Calculated properties

We ran r2SCAN+U on Mo₄Li₃O₈ (P2) and found that its magnetic moment is 0.00 Bohr magnetons per atom.
When WV₃C₃ (I4̄3m) is calculated with r2SCAN, the magnetic moment is 0.00 Bohr magnetons per atom.
We ran r2SCAN on InAs₃O₉ (Pna2₁) and found that its magnetic moment is 0.00 Bohr magnetons per atom.
When AlCu₃LiSbO₆ (C2/c) is calculated with r2SCAN, the magnetic moment is 0.00 Bohr magnetons per atom.
We ran r2SCAN on Ti₂CaBaO₆ (Pmc2₁) and found that its magnetic moment is 0.00 Bohr magnetons per atom.
We ran r2SCAN+rVV10 on Au₂SiS₃ (Fmmm) and found that its magnetic moment is 0.00 Bohr magnetons per atom.
When Rh₄Sc₃YTe₄ (P4̄3m) is calculated with r2SCAN+rVV10, the magnetic moment is 0.00 Bohr magnetons per atom.
We ran r2SCAN+U on NiBaO₃ (R3̄m) (remark: the magnetic order is undecided) and found that its magnetic moment is 0.00 Bohr magnetons per atom.
We ran r2SCAN on NiVP (Pnma) and found that its magnetic moment is 0.00 Bohr magnetons per atom.
When BSe (R3̄m) is calculated with HSE06, the magnetic moment is 0.00 Bohr magnetons per atom.
We ran r2SCAN+rVV10 on AuRb (F4̄3m) and found that its magnetic moment is 0.00 Bohr magnetons per atom.
When GaTaNa₁₀P₆ (P2₁) is calculated with r2SCAN, the magnetic moment is 0.00 Bohr magnetons per atom.
When Mo36Se43 (P3) is calculated with r2SCAN, the magnetic moment is 0.00 Bohr magnetons per atom.
When TaSc₃O₇ (Cmcm) is calculated with r2SCAN, the magnetic moment is 0.00 Bohr magnetons per atom.
We ran r2SCAN on Zr₂La₂O₅SeS (I4mm) and found that its magnetic moment is 0.00 Bohr magnetons per atom.
We ran r2SCAN on KSc8Co6Te2 (P4/mmm) (remark: the magnetic order is undecided) and found that its magnetic moment is 0.11 Bohr magnetons per atom.
We ran r2SCAN on CsRh4GeSiAs (P4/mmm) and found that its magnetic moment is 0.00 Bohr magnetons per atom.
When In₃Sc₈Ca₃Se₈S₈ (R3̄m) is calculated with r2SCAN+rVV10, the magnetic moment is 0.00 Bohr magnetons per atom.
When ScUC₂ (R3̄m) is calculated with r2SCAN, the magnetic moment is 0.00 Bohr magnetons per atom.
We ran r2SCAN+U on Ni₃CaO₆ (P6₃/m) and found that its magnetic moment is 0.00 Bohr magnetons per atom.
We ran PBEsol on In₃Ni₆RbSb₂ (P3̄m1) and found that its magnetic moment is 0.00 Bohr magnetons per atom.
When CdCO₂I₂ (P2₁/c) is calculated with r2SCAN+rVV10, the magnetic moment is 0.00 Bohr magnetons per atom.
When Ta₂KRbTe₂O₁₂ (C222₁) is calculated with HSE06, the magnetic moment is 0.00 Bohr magnetons per atom.
When RuHf₂Sb₂ (P4̄m2) is calculated with r2SCAN, the magnetic moment is 0.00 Bohr magnetons per atom.
We ran r2SCAN on BiMgK (P4/nmm) and found that its magnetic moment is 0.00 Bohr magnetons per atom.
We ran r2SCAN+rVV10 on ScGeSe3 (P-31m) and found that its magnetic moment is 0.00 Bohr magnetons per atom.
When Cs3Ga2AsSe3 (Pnma) is calculated with r2SCAN+rVV10, the magnetic moment is 0.00 Bohr magnetons per atom.
We ran r2SCAN+rVV10 on CsRb3Cd4Cl12 (Pm) and found that its magnetic moment is 0.00 Bohr magnetons per atom.
We ran r2SCAN on AlLa₄N₃ (P4mm) and found that its magnetic moment is 0.00 Bohr magnetons per atom.
We ran r2SCAN on AlCu₂ (Cmcm) and found that its magnetic moment is 0.00 Bohr magnetons per atom.
We ran optB86b-vdW on SrIn2I8 (C2/m) and found that its magnetic moment is 0.00 Bohr magnetons per atom.
When AlPtSi (P4₂/mmc) is calculated with r2SCAN, the magnetic moment is 0.00 Bohr magnetons per atom.